Calculated properties

crystal	case	method	result
reactant complex of the gas-phase ligand exchange BH(CH3)2 + BH3 → BH2CH3 + BH2CH3	singlet state	ωB97X-D3(BJ)	d(B–C) for the bond broken by the reaction 1.58 Å; bond order (Mayer) of the B–C bond broken on going from reactants to products 1.24; d(B–H) for the bond broken by the reaction 1.29 Å; bond order (Mayer) of the B–H bond broken on going from reactants to products 0.52; distance between the B and H atoms that become bonded in the reaction 1.36 Å; B-H MBO (bond formed on reaction) 0.42
gas-phase protonolysis TS for B(CH3)2(NH2) + NH3 → B(CH3)(NH2)2 + CH4	on the S = 0 spin surface	ωB97X-D3(BJ)	length of the breaking B–C bond 1.92 Å; MBO(B–C) for the breaking bond 0.67; length of the breaking H–N bond 1.27 Å; MBO(H–N) for the breaking bond 0.43; r(B–N) for the bond being formed 1.60 Å; MBO(B···N) for the bond being formed 0.80
transition state for gas-phase ligand exchange between TaH(CH3)2Cl2 and BH3 to give TaH2(CH3)Cl2 and BH2CH3	step 2 of 2 on the singlet surface	ωB97X-D3(BJ)	distance between the B and C atoms that become bonded in the reaction 1.66 Å; B-C MBO (bond formed on reaction) 0.87